crystal  symmetry  functional  distance to the next valence band [eV]
ordered Ba0.5Ca0.5ZrO3  P4/mmm, no. 123  r2SCAN  0.00